{"compound": "GaAlPBi", "space_group": "P3m1", "method": "vdW-DF3-opt2", "computed VBM–CBM gap [eV]": 0.00}
{"compound": "Ag3TaS2Te2", "space_group": "C2", "method": "HSE06", "computed VBM–CBM gap [eV]": 1.26}
{"compound": "Cu3CrTe2Se2", "space_group": "Cmm2", "method": "PBEsol", "computed VBM–CBM gap [eV]": 0.00}
{"compound": "AlGa2BP4", "space_group": "P-42m", "system": "using the Ga2AlBAs4 cell parameters", "method": "GW (G0W0@r2SCAN)", "computed VBM–CBM gap [eV]": 1.50}